Computed values

Al8SbAs7 (F-43m), Pb substitutional on Al, an ordered alloy, on the 16e site with 4 As neighbours at a mean 2.48 Å
functional: r2SCAN with HSE06 band edges
remark: a charge may not be stable; this method missed its lab check
lowest stable net charge: -1 e

Ge4Se3S (P-1), interstitial Si, an ordered alloy
functional: r2SCAN+rVV10 with HSE06 band edges
remark: a lower state may be missing; a further charge may be stable
lowest stable net charge: -2 e